Calculated properties

## Pd6Ag5Bi [Cmmm]
PET-OMat-S (machine-learned potential) results
formation energy: -0.12 eV per atom

## BeCd2SeTe2 [I-4m2]
HSE06 results
formation energy: -0.57 eV per atom

## Ti6CrGa5 [Immm]
LDA results
remark: doubtful: it includes the strain energy of another functional's geometry
formation energy: -0.44 eV per atom

## TiWO5 [Pmm2]
r2SCAN results
formation energy: -2.61 eV per atom

## Cu3PtZn [C2/c]
r2SCAN results
formation energy: -0.20 eV per atom

## YSc5Rh3Pd3 [Imm2]
r2SCAN results
formation energy: -0.96 eV per atom

## AgAuNi6In2 [Cm]
LDA results
formation energy: 0.06 eV per atom

## MnFe2Ni [P-6m2]
PET-OMat-S (machine-learned potential) results
formation energy: 0.03 eV per atom